compound	space group	functional	remark	result
Rb₂KIrO₆ (rubidium potassium iridium oxide)	Fm-3m	DFT (r2SCAN)	-	formation enthalpy -1.09 eV/atom
MgSn₂ intermetallic	R32	DFT (LDA)	-	formation enthalpy 0.03 eV/atom
SnGe₂Si₅	P-42m	WC	doubtful: the gap is so narrow that the bands may be crossed or inverted	calculated bandgap energy 0.07 eV
CaHfNb₂B₈ (calcium hafnium niobium boride)	Immm	DFT (PBEsol)	-	formation enthalpy -0.77 eV/atom
V2GaC	R3m	BLYP	doubtful: it includes the strain energy of another functional's geometry	formation enthalpy -0.48 eV/atom
PtZnIn₂ intermetallic	P6₃/mmc	r2SCAN+SOC	-	average volume per atom 19.3 Å3/atom
CoCu intermetallic	Amm2	DFT (r2SCAN)	-	magnetic moment 0.93 μ_B/atom
NaSbTe₂	P4mm	DFT (PBEsol)	without LO-TO splitting	highest Γ-point phonon frequency 180 cm-1